DFT results

Compound & Symmetry & Case & Functional & Result \\
\hline
Pd₄Ni & - & slab cut parallel to the (001) plane, ~9 Å slab cut parallel to {100} of the cubic parent structure, with Pt occupying the outermost Pd sites & PBEsol+DMFT & largest screened d-shell local moment in the paramagnetic phase 0.593 Bohr magnetons; max. instantaneous d moment 1.057 Bohr magnetons; quasiparticle mass enhancement 1.405 \\
SmCo2Si2 & I4/mmm & - & PBEsol+DMFT & largest screened d-shell local moment in the paramagnetic phase 0.128 Bohr magnetons; max. instantaneous d moment 1.380 Bohr magnetons; quasiparticle mass enhancement 1.233 \\
ZrCoNiIn & F-43m, no. 216 & - & PBEsol+DMFT & largest screened d-shell local moment in the paramagnetic phase 0.763 Bohr magnetons; max. instantaneous d moment 1.535 Bohr magnetons; quasiparticle mass enhancement 2.139 \\
indium arsenide & - & Mn_In, x_Mn = 25% & PBEsol+DMFT & largest screened d-shell local moment in the paramagnetic phase 4.425 Bohr magnetons; max. instantaneous d moment 4.504 Bohr magnetons \\
kotulskite (PdTe) & P63/mmc & - & PBEsol+DMFT & largest screened d-shell local moment in the paramagnetic phase 0.028 Bohr magnetons; max. instantaneous d moment 0.746 Bohr magnetons \\
HNiOCl(010) surface & R3m, no. 160 & 8.1 Å thick film & PBEsol+DMFT & largest screened d-shell local moment in the paramagnetic phase 1.878 Bohr magnetons; max. instantaneous d moment 1.911 Bohr magnetons \\
IrNi₂Sb₆ & P-31m, no. 162 & Pt_Ni, substituted fraction x = 1/6 & PBEsol+DMFT & largest screened d-shell local moment in the paramagnetic phase 0.023 Bohr magnetons; max. instantaneous d moment 0.974 Bohr magnetons \\
RhPtNi2 & P4mm & (110) surface, 5.7 Å film & PBEsol+DMFT & largest screened d-shell local moment in the paramagnetic phase 0.451 Bohr magnetons; max. instantaneous d moment 1.300 Bohr magnetons; quasiparticle mass enhancement 1.798 \\